DFT results

We ran r²SCAN on NiB [I41/amd] and found that its shear elastic modulus is 114 GPa and its modulus of elasticity is 301 GPa.
We ran r2SCAN+rVV10 on HfY2S5 [Pnma, orthorhombic] and found that its computed Eg is 1.51 eV.
When IrRh5Se8 [P2/m, monoclinic] is calculated with r²SCAN, the volume per atom is 18.6 Å³/atom.
We ran HSE on TaRuO5 [Cc, monoclinic] and found that its computed Eg is 1.82 eV.